First-principles data

When the LiKS(001) surface (space group P4/nmm) is calculated with r²SCAN, the IP is 2.81 eV.
We ran r²SCAN on SnTi₄Sb (space group P6̄m2) and found that its mean atomic volume is 18.2 Å3/atom.
When InAgBa₂P₂F₂ (space group P4̄m2) is calculated with a photovoltaic cell's simulation (drift-diffusion, with HSE06's gap and AMSET on r2SCAN's bands), the photovoltaic efficiency η in sunlight is 5.9 %, the FF under sunlight is 58 %, the Jsc/Pin under sunlight is 340 mA/W and the Voc (solar illumination) is 0.30 V.
We ran r²SCAN on Al₂Ti₅C₃ MAX phase (face: (0 0 1)) and found that its E_surf of the energetically most favourable (001) termination is 1.83 J m-2 and its work function of the most stable (001) termination is 4.25 eV.
When Ba₂Rb₂O₃ (space group R3̄m) is calculated with AFQMC on cohesion (with the RPA's size correction), the cohesive energy from auxiliary-field quantum Monte Carlo is 3.95 eV per atom and the relative correlation contribution to the cohesive energy is 46.5 %.
We ran r2SCANh on hexagonal perovskite Ta₄Ba₅O₁₅ and found that its net magnetization is 0.00 μ_B/atom.
We ran r²SCAN on GaZnON (space group Pmc2₁) and found that its density ρ is 5.86 g/cm3, its signed distance to the hull of all other phases (positive above) is 76 meV per atom and its E_coh is 4.06 eV per atom.
When orthorhombic cesium calcium iodide is calculated with r²SCAN, the G-modulus is 7 GPa and the modulus of elasticity in tension is 17 GPa.
When HfMnF₆ (space group Fm3̄m) is calculated with HSE, the calculated smallest direct gap is 6.29 eV.
When CeNiB₂O₆ (space group R3̄) is calculated with r2SCAN+U, the formation energy is -2.70 eV per atom.
We ran r²SCAN on Sr2CuNiN2 (space group P21/m) and found that its formation energy is -0.60 eV per atom.
When the Ni₇Ca₃B₂(101̄4) surface (space group R3̄m) (NSP calculation) is calculated with r²SCAN, the E_vac − EF is 3.13 eV.
We ran r²SCAN on MoSi2-type Al₂Fe (NSP calculation) and found that its formation energy is -0.25 eV per atom. Experiment gives Al2Fe (P-1) a formation enthalpy of -18.9 kcal/mol (298 K).
We ran r²SCAN on cesium superoxide (space group C2/m) and found that its density ρ is 3.88 g/cm3, its signed distance to the hull of all other phases (positive above) is -81 meV per atom and its E_coh is 3.08 eV per atom. Experimentally, CsO2 (I4/mmm) has a density of 3.77 g/cm³ (292 K, pycnometry in toluene).
When WTiY₂O₈ (space group C2) (gap: HSE06, wavelength: 589, thickness: 500) is calculated with r2SCAN with independent particles and HSE06's gap, the spread of the absorption onset energy E_onset between polarisations is 0.05 eV, the absorption coefficient at 589 nm is 0.00 per μm, the maximum theoretical power conversion efficiency (PCE) of a solar absorber layer 500 nm thick is 0.0 %, the electronic contribution to the relative permittivity at the independent-particle level is 4.49 and the Abbe number Vd is 30.9.
When lanthanum dititanate (space group Cmc2₁) is calculated with r²SCAN, the calculated energy gap is 3.29 eV. In experiments on La2Ti2O7 (P21), the optical gap is 4.0 eV.
We ran AFQMC on cohesion (with the RPA's size correction) on Na3LiS4 (space group P-6m2) and found that its cohesive energy from auxiliary-field quantum Monte Carlo is 3.14 eV per atom and its relative correlation contribution to the cohesive energy is 38 %.
When the Nb₅B₆(101) surface (space group Cmmm) is calculated with r²SCAN, the E_vac − EF is 4.15 eV.
We ran r2SCAN+rVV10 on Bi₅Ti₃K (space group P6/mmm) and found that its energy release (−ΔE) on reactive uptake of F₂ is 9.81 eV per molecule.
When Co13Cu3 (space group Amm2) is calculated with r²SCAN, the density ρ is 9.15 g/cm3, the signed distance to the hull of all other phases (positive above) is 96 meV per atom, the E_coh is 4.47 eV per atom and the Fermi-level density of states is 0.76 per eV per atom.
When PbAgF₆ (space group P1̄) is calculated with r²SCAN, the density ρ is 5.81 g/cm3, the signed distance to the hull of all other phases (positive above) is 2 meV per atom and the E_coh is 3.15 eV per atom.
When HfSbTe (space group Immm) is calculated with r2SCAN+rVV10, the mean atomic volume is 25.1 Å3/atom.
When lanthanum diarsenide (space group P2₁/c) is calculated with r²SCAN, the net magnetization is 0.00 μ_B/atom.
When W₃Ta (space group Immm) is calculated with r²SCAN, the density ρ is 18.62 g/cm3, the signed distance to the hull of all other phases (positive above) is 5 meV per atom, the E_coh is 8.06 eV per atom and the Fermi-level density of states is 0.34 per eV per atom.
We ran r²SCAN on Co₃FeMn₄ (space group Immm) and found that its G-modulus is 94 GPa and its modulus of elasticity in tension is 232 GPa.
When RhTi₅ (space group Cmcm) is calculated with r²SCAN, the net magnetization is 0.00 μ_B/atom.
When Dy4NiTl (space group F-43m) is calculated with r²SCAN (remark: 4f moments left out), the net magnetization is 0.00 μ_B/atom.
We ran r²SCAN on TiHf₂N₃ (space group P6₃/mmc) and found that its density ρ is 11.17 g/cm3, its signed distance to the hull of all other phases (positive above) is 133 meV per atom, its E_coh is 7.09 eV per atom and its Fermi-level density of states is 0.33 per eV per atom.
When the CdSbP(001) surface (space group C2) is calculated with r2SCAN+rVV10, the surface formation energy is 0.64 J m-2.
When chalcopyrite SnBeP₂ is calculated with HSE, the calculated energy gap is 1.62 eV.
We ran r²SCAN on CuEr₄S₃ (space group Cmmm) and found that its formation energy is -1.74 eV per atom.
We ran diffusion Monte Carlo on cohesion (with LDA's fixed nodes, against r2SCAN+rVV10) on Ba₃P₂Se₈ (space group P2₁/c) and found that its DMC correction to the cohesive energy is -0.20 eV per atom.